| Formula | Space group | Theory | Remark | Incompressibility [GPa] |
|---|---|---|---|---|
| PtZn2Si | P6_3/mmc, #194 | PET-OMat-S (machine-learned potential) | - | 128 |
| ordered TiSe0.75S0.25 | C2, #5 | r2SCAN meta-GGA | - | 129 |
| NbSiSe | P4/nmm | rev-vdW-DF2 | - | 65 |
| SrMn2Al9 | P6/mmm, #191 | PET-OMat-S (machine-learned potential) | doubtful: it relaxed to a cell whose proportions differ from the given one's by over 8% | 65 |